Computed values

PBEsol (partly with r2SCAN force constants) + T-matrix and Boltzmann transport run on ZnInGaO4 (R3m), Mg on In's site, ordered model, charge +1, no free-carrier scattering, 1e20 defects/cm³, 300 K, relaxation-time approximation (remark: the same calculation in r2SCAN missed its lab check on dopants that give free carriers; the defect's scattering is probably a little low; the real, disordered material conducts heat much less well) finished: frequency below which phonons carry 50% of the heat = 1.3 THz, phonon mean free path (MFP) at which cumulative κ reaches 50% of the total = 210 nm
HSE06 (partly with r2SCAN force constants) + T-matrix and Boltzmann transport run on cubic aluminum phosphide, As incorporated on the Al sublattice (As_Al), BTE-RTA at 300 K, neutral defect density of 1e20 cm^-3 (remark: the same calculation in r2SCAN missed its lab check; from a small supercell, whose images affect the defect strongly) finished: frequency below which phonons carry 50% of the heat = 3.9 THz, phonon mean free path (MFP) at which cumulative κ reaches 50% of the total = 58 nm